Calculated properties

SiC3 in P-4m2
functional: DFT-PBEsol
ρ: 3.361 g/cm3
nearest-neighbor distance averaged over all atoms: 1.684 Å
C–neighbour distance averaged over the 4 closest atoms: 1.700 Å
Si–neighbour distance averaged over the 4 closest atoms: 1.827 Å

In4La3I in I4/mcm, no. 140
functional: DFT-PBEsol
ρ: 7.301 g/cm3
nearest-neighbor distance averaged over all atoms: 3.040 Å
unit-cell edge length a: 8.682 Å
length of lattice vector c: 12.11 Å
I–neighbour distance averaged over the 6 closest atoms: 3.192 Å

In2AlGaO6 in R3
functional: DFT-PBEsol
ρ: 6.439 g/cm3
nearest-neighbor distance averaged over all atoms: 1.977 Å
unit-cell edge length a: 5.236 Å
length of lattice vector c: 13.76 Å
Ga–neighbour distance averaged over the 6 closest atoms: 2.035 Å
Al–neighbour distance averaged over the 6 closest atoms: 1.949 Å

Sn2CaSrO6 in Fm-3m, no. 225
functional: DFT-PBE
ρ: 5.598 g/cm3
nearest-neighbor distance averaged over all atoms: 2.214 Å
unit-cell edge length a: 8.179 Å
Sr–neighbour distance averaged over the 12 closest atoms: 2.892 Å
Ca–neighbour distance averaged over the 12 closest atoms: 2.892 Å